Calculated properties

Calculations on CHC(O)CO on Cu(111) with rev-vdW-DF2 yield a closest C(ads)–Cu(surf) contact of 1.99 Å, a C–H bond distance in the adsorbate of 1.11 Å, a longest C-C bond length in the adsorbate of 1.61 Å and a maximum C-O bond length within the adsorbate of 1.21 Å.